{"compound": "an O vacancy near the interface of amorphous HfO2 on monolayer MoS2", "system": "5.0 Å into the amorphous HfO2 from interface 2, at a site bonded to 3 Hf, Fermi level at the VBM of monolayer MoS2, against O2 molecules", "method": "HISS", "remark": "one site in one model; the defect moves or rebonds away from this site; not converged with the cell's size; a lower structure may be missing; not checked against measurements", "formation energy of the defect with charge q = +2 [eV]": -1.90}
{"compound": "an N vacancy near the interface of SiO2 on the polar faces of GaN", "system": "3.2 Å into the GaN from interface 2, the N face, (000-1), of GaN against SiO2, at a site bonded to 4 Ga, Fermi level at the VBM of GaN, against N2 molecules", "method": "r2SCAN", "remark": "one site in one model; not converged with the cell's size; not checked against measurements", "formation energy of the defect with charge q = +3 [eV]": 0.98, "formation energy of the defect with charge q = +2 [eV]": 1.33}
{"compound": "interstitial Cl in amorphous InGaZnO4 (cooled at 270 K/ps)", "system": "at a site where it rests at charge -1 as a chloride ion, with Cl bonded to In at 2.53 Å, In at 2.71 Å, Fermi level at the conduction band minimum, against ½Cl2", "method": "HSE06", "remark": "a learned potential made the glass; not checked against measurements; one site in one model", "formation energy at charge -1 [eV]": -1.76}
{"compound": "CH3CCH3 surface species on tetragonal MoSi2(110) with Mo and Si in the outermost layer", "method": "optB88-vdW//rev-vdW-DF2", "remark": "the same calculation in rev-vdW-DF2 missed its lab check", "formation energy relative to CH4(g) and H2(g) [eV]": 1.83}